DFT results

r2SCAN+rVV10 shifted to the HSE06 gap predicts that KTl2TaSe4 (I-42m) has a refractive index at long wavelengths of 2.56, an electronic permittivity of 6.53, a refractive index at 589 nm of 2.80, a birefringence at long wavelengths of 0.197, a birefringence at 589 nm of 0.259 and a Abbe number of 7.6.
r2SCAN shifted to the HSE06 gap gives Ca₂YNpO₆ (R3, No. 146) a refractive index at long wavelengths of 1.92, an electronic permittivity of 3.70, a refractive index at 589 nm of 1.96, a birefringence at long wavelengths of 0.019, a birefringence at 589 nm of 0.019 and a Abbe number of 33.
r2SCAN+U shifted to the HSE06 gap gives Mn₂TiV₃(PO₄)₆ (P1, No. 1) a refractive index at long wavelengths of 1.83, an electronic permittivity of 3.36, a refractive index at 589 nm of 1.81, a birefringence at long wavelengths of 0.058, a birefringence at 589 nm of 0.134 and an onset of direct absorption at 1 per μm of 1.80 eV.
r2SCAN+U shifted to the HSE06 gap gives RbAlCrF₆ (Imma, No. 74) a refractive index at long wavelengths of 1.42, an electronic permittivity of 2.01, a refractive index at 589 nm of 1.43, a birefringence at long wavelengths of 0.019, a birefringence at 589 nm of 0.021 and a Abbe number of 88.
r2SCAN shifted to the HSE06 gap predicts that K₃RhO₃ (P-1, No. 2) has a refractive index at long wavelengths of 1.83, an electronic permittivity of 3.37, a refractive index at 589 nm of 1.91, a birefringence at long wavelengths of 0.192, a birefringence at 589 nm of 0.226 and an onset of direct absorption at 1 per μm of 2.67 eV.
r2SCAN shifted to the HSE06 gap gives NaLiHfO₃ (C2/c, No. 15) a refractive index at long wavelengths of 1.84, an electronic permittivity of 3.38, a refractive index at 589 nm of 1.87, a birefringence at long wavelengths of 0.052, a birefringence at 589 nm of 0.056 and a Abbe number of 47.
r2SCAN+rVV10 shifted to the HSE06 gap gives CdInAlTeSe₃ (P1, No. 1) a refractive index at long wavelengths of 2.59, an electronic permittivity of 6.70, a refractive index at 589 nm of 2.88, a birefringence at long wavelengths of 0.076, a birefringence at 589 nm of 0.188 and an onset of direct absorption at 1 per μm of 2.26 eV.
r2SCAN+rVV10 shifted to the HSE06 gap predicts that CsInS₂ (C2/c, No. 15) has a refractive index at long wavelengths of 2.07, an electronic permittivity of 4.30, a refractive index at 589 nm of 2.16, a birefringence at long wavelengths of 0.004, a birefringence at 589 nm of 0.001 and a Abbe number of 16.
r2SCAN+U+rVV10 shifted to the HSE06 gap gives K₄Mn₃Cl₁₀ (I4/mmm, No. 139) a refractive index at long wavelengths of 1.70, an electronic permittivity of 2.89, a refractive index at 589 nm of 1.73, a birefringence at long wavelengths of 0.003, a birefringence at 589 nm of 0.004 and a Abbe number of 39.
r2SCAN+rVV10 shifted to the HSE06 gap predicts that Rb3Sc3HfSe8 (R-3m) has a refractive index at long wavelengths of 2.44, an electronic permittivity of 5.98, a refractive index at 589 nm of 2.72, a birefringence at long wavelengths of 0.225, a birefringence at 589 nm of 0.399 and an onset of direct absorption at 1 per μm of 2.75 eV.
r2SCAN shifted to the HSE06 gap predicts that KNaNpO3 (P21/m) has a refractive index at long wavelengths of 1.84, an electronic permittivity of 3.40, a refractive index at 589 nm of 1.90, a birefringence at long wavelengths of 0.159, a birefringence at 589 nm of 0.215 and a Abbe number of 14.
r2SCAN shifted to the HSE06 gap predicts that Ga₂SnO₄ (Ama2, No. 40) has a refractive index at long wavelengths of 1.95, an electronic permittivity of 3.79, a refractive index at 589 nm of 2.01, a birefringence at long wavelengths of 0.072, a birefringence at 589 nm of 0.084 and a Abbe number of 20.
r2SCAN shifted to the HSE06 gap gives Ac₄CuO₇ (C2/m, No. 12) a refractive index at long wavelengths of 2.11, an electronic permittivity of 4.45, a refractive index at 589 nm of 2.24, a birefringence at long wavelengths of 0.412, a birefringence at 589 nm of 0.661 and an onset of direct absorption at 1 per μm of 3.15 eV.
r2SCAN+U shifted to the HSE06 gap gives NaFeMo2O8 (C2/c) a refractive index at long wavelengths of 1.98, an electronic permittivity of 3.94, a refractive index at 589 nm of 2.05, a birefringence at long wavelengths of 0.010, a birefringence at 589 nm of 0.008 and a Abbe number of 20.
r2SCAN shifted to the HSE06 gap predicts that K₃Bi₂(AsO₄)₃ (C2/c, No. 15) has a refractive index at long wavelengths of 1.85, an electronic permittivity of 3.44, a refractive index at 589 nm of 1.89, a birefringence at long wavelengths of 0.020, a birefringence at 589 nm of 0.019 and a Abbe number of 32.
r2SCAN+rVV10 shifted to the HSE06 gap predicts that C₃₆H₃₀Ge₂O₂ (P-1, No. 2) has a refractive index at long wavelengths of 1.73, an electronic permittivity of 3.00, a refractive index at 589 nm of 1.77, a birefringence at long wavelengths of 0.106, a birefringence at 589 nm of 0.116 and a Abbe number of 29.